CsRbCdMg2O4 (Cm) | r²SCAN | static k value 12
BaGeO3 (R-3) | r²SCAN | static k value 14
trigonal Be3Zn3S5Se (P3m1, No. 156), under biaxial strain of +2% in the (0001) plane, other dimensions fixed | r²SCAN | static k value 9
orthorhombic hafnia (Pbcn, No. 60) | r²SCAN | static k value 22; vs expt.: HfO2 (phase not stated): static permittivity 25 (298 K)
cubic Cs2NaGaH6 (Fm-3m, No. 225), lattice parameters set to Cs2NaInH6 values | r2SCAN+D3(BJ) | static k value 13
Ga2O3 (R-3), at 9 GPa | GGA-PBEsol | static k value 14; vs expt.: Ga2O3 (C2/m) at ambient pressure: static permittivity 10 (approximate)
trigonal ScGaAl2N4 (P3m1, No. 156) | GGA-PBEsol | static k value 11
K2CdBr3Cl (Cm) | GGA-PBEsol | static k value 8
monoclinic GaAlS3 (Cc, No. 9), +1% [001] uniaxial strain | r²SCAN | static k value 9
orthorhombic SrZrSi2O7 (Cmcm, No. 63) | GGA-PBEsol | static k value 11
tetragonal ordered BaSe0.5Te0.5 (P4/mmm, No. 123) | GGA-PBEsol | static k value 15
monoclinic BAl2N3 (Cc, No. 9) | GGA-PBEsol | static k value 9
rhombohedral K3RbMgAs2 (R3m, No. 160) | r²SCAN (remark: doubtful) | static k value 9
SrInAs (P3m1) | GGA-PBEsol (remark: doubtful) | static k value 20
tetragonal Cs2MgI2Cl2 (I4/mmm, No. 139), -1.5% [100] uniaxial strain | GGA-PBEsol | static k value 9
rhombohedral CsRb2PF6 (R3, No. 146) | GGA-PBEsol | static k value 12